AlGa₄Mg [P6/mmm] by r²SCAN -> CIE L* 96, CIE 1976 a* coordinate -1, colour coordinate b* 3, C* 3
La₂MgO₆Pd [R3̄] by r²SCAN -> hydrostatic pressure coefficient of the energy gap 18.7 meV/GPa, computed bandgap volume deformation potential α_V -3.00 eV, computed logarithmic volume derivative of the minimum direct bandgap -3.00 eV, bulk modulus (K) 160 GPa
Pd₅Y₃ [Cmcm] by r²SCAN (remark: metallic, and in good metals electrons carry most of the heat) -> electronic thermal conductivity κ_e at 300 K estimated using the Wiedemann-Franz law 34 W/(m K), K/G 4.15, longitudinal elastic wave velocity (v_l) 4.10 km/s, shear sound velocity 1.75 km/s, Debye velocity 1.98 km/s, Debye temperature 218 K, theoretical minimum κ_L 0.58 W/(m K)
Hf₅NbRu₆ [Immm] by r²SCAN -> density of states at the Fermi energy including spin-orbit interaction 0.35 per eV per atom, cohesive energy with SOC 6.85 eV/atom
AlV₃ [P4/mmm] by r²SCAN -> net magnetic moment μ 0.00 Bohr magnetons per atom
CdAu2O4 [I41/a] by r²SCAN -> mean atomic volume 12.7 A^3/atom
Al₃Ga₂Zn₂ [P1̄] by r²SCAN -> average QTAIM charge of Zn -0.41 e, average QTAIM charge of Ga -0.64 e, average QTAIM charge of Al 0.70 e
NaBaAlF6 [Pna21] by r2SCAN + SOC -> spin-splitting energy ΔE (VB) 0.00 meV, conduction-band spin splitting 0.00 meV
CoLa₃Mg₂ [Cmmm] by r²SCAN -> 5d-projected electron count per La site in the occupied bands 2.5, occupied La 5d band center relative to the Fermi level -1.48 eV, 4f-projected electron count per La site in the occupied bands 0.2, occupied La 4f band center relative to the Fermi level -1.15 eV, 3d-projected electron count per Co site in the occupied bands 7.9, occupied Co 3d band center relative to the Fermi level -1.70 eV
Ce₂Ni₂Sn [Immm], Mössbauer hyperfine parameters of 119Sn by r²SCAN -> δ(Sn) relative to CaSnO₃ or SnO₂ 1.66 mm/s, quadrupolar splitting for Sn 0.40 mm/s, main component V_zz of the EFG tensor at Sn -4.54 ×10²¹ V/m², (V_xx − V_yy)/V_zz at the Sn site 0.65
Ag₃Pd [I4/mmm] by r²SCAN -> Pd 4d projected DOS at the Fermi level (states/eV per Pd atom) 0.20, Ag 4d projected DOS at the Fermi level (states/eV per Ag atom) 0.044
Na5LaW4O16 [I41/a] by r2SCAN shifted to the HSE06 gap -> static refractive index n(0) 1.82, ion-clamped dielectric constant 3.30, optical constant n at 589 nm 1.85, Δn(λ → ∞) 0.004, birefringence Δn at 589 nm 0.004, Abbe number (ν_d) 39